{"formula": "intermetallic ZrAuGa", "sg": "P-6m2", "xc": "r²SCAN", "mass per unit volume [g/cm³]": 10.70, "E_compound − E_competing phases [meV per atom]": -38, "crystal binding energy relative to isolated atoms [eV/atom]": 4.66, "electronic DOS g(EF) [per eV per atom]": 0.30}
{"formula": "tantalum molybdenum oxide Ta12MoO33", "sg": "C2", "xc": "r²SCAN+rVV10", "mass per unit volume [g/cm³]": 7.36, "E_compound − E_competing phases [meV per atom]": 5, "crystal binding energy relative to isolated atoms [eV/atom]": 7.39}
{"formula": "TiNbSbO6", "sg": "P-1", "xc": "r²SCAN", "mass per unit volume [g/cm³]": 5.37, "E_compound − E_competing phases [meV per atom]": 7, "crystal binding energy relative to isolated atoms [eV/atom]": 6.05}
{"formula": "Zn2TeSe", "sg": "R3m", "xc": "r²SCAN", "mass per unit volume [g/cm³]": 5.46, "E_compound − E_competing phases [meV per atom]": 31, "crystal binding energy relative to isolated atoms [eV/atom]": 2.61}
{"formula": "zinc chromium fluoride ZnCrF5", "sg": "C2/c", "xc": "r²SCAN+U", "mass per unit volume [g/cm³]": 4.15, "E_compound − E_competing phases [meV per atom]": 48}
{"formula": "SnAs2S6", "sg": "R3", "xc": "r²SCAN+rVV10", "mass per unit volume [g/cm³]": 3.52, "E_compound − E_competing phases [meV per atom]": 130, "crystal binding energy relative to isolated atoms [eV/atom]": 3.26}
{"formula": "Sr3Pt2Sn2", "sg": "Pbcm", "xc": "r²SCAN", "mass per unit volume [g/cm³]": 7.66, "E_compound − E_competing phases [meV per atom]": -15, "crystal binding energy relative to isolated atoms [eV/atom]": 4.23, "electronic DOS g(EF) [per eV per atom]": 0.36}
{"formula": "Hf2Zr2C3O", "sg": "C2/m", "xc": "r²SCAN", "mass per unit volume [g/cm³]": 9.77, "E_compound − E_competing phases [meV per atom]": 14, "crystal binding energy relative to isolated atoms [eV/atom]": 7.77, "electronic DOS g(EF) [per eV per atom]": 0.24}